Computed values

| Formula | Space group | Case | Functional | Remark | Result |
|---|---|---|---|---|---|
| Ti2Au2AlTl | P-4m2 | - | WC | doubtful | m_e* 0.58 m_e |
| Sc2MnCuSi4 | Amm2 | +1.2% biaxial strain in the (001) plane | r²SCAN | - | a 6.250 Å; cell parameter along the b axis 3.971 Å; lattice constant c 9.450 Å; crystallographic density D_x 4.542 g/cc; mean nearest-neighbour distance 2.476 Å; shortest bond length from Si to its first coordination sphere 2.371 Å |
| CrCdO₆I | P312 | - | PET-OMat-S (machine-learned potential) | - | V/N 12.7 Å^3/atom |
| Ta₂Cu | Fmmm | lattice fixed to that of Ta₂Au | WC | - | electronic density of states near the Fermi level (within about 0.2 eV) 0.748 states/eV per atom; Fermi-surface average of v_F 4.662 10⁵ m/s |
| Ga₂GeO₅ | C2/c | - | PBEsol | - | m_e* 0.25 m_e |
| Sc₈TiP₆ | R3̄ | P = 1.5 GPa | PBEsol | - | electronic density of states near the Fermi level (within about 0.4 eV) 0.482 states/eV per atom; G_VRH 44.85 GPa; Hill-averaged Young's modulus 113.1 GPa; elastic stiffness c11 150.7 GPa; elastic stiffness c12 61.51 GPa; elastic stiffness c13 60.82 GPa |
| ordered Cd₀.₅Zn₀.₅GeAs₂ | I4̄ | -0.8% [001] uniaxial strain | r²SCAN | - | V/N 23.9 Å^3/atom |
| Ag2ZnF4 | Aem2 | - | PBEsol | doubtful | hole effective mass (harmonic mean over directions) 8.572 m_e |
| HfS₃ | P2₁/m | +3% [100] uniaxial strain, lateral dimensions fixed | TASK | - | m_e* 0.62 m_e |
| BiSeBr | P2₁/m | - | SevenNet-0+D3(BJ) (machine-learned potential) | doubtful: it relaxed to a cell whose proportions differ from the given one's by over 8% | ΔH_f -0.70 eV/atom |
| Hf₃Pt | Pm3̄n | - | PET-OMat-S (machine-learned potential) | - | G_VRH 41.27 GPa; Hill-averaged Young's modulus 112.4 GPa; elastic stiffness c11 216.9 GPa; elastic stiffness c12 95.12 GPa; elastic stiffness c44 31.66 GPa; Hill-averaged Poisson ratio 0.362 |
| Mg2AgAlS4 | I-4 | - | PET-MAD-S 1.6 (machine-learned potential) | - | V/N 22.0 Å^3/atom |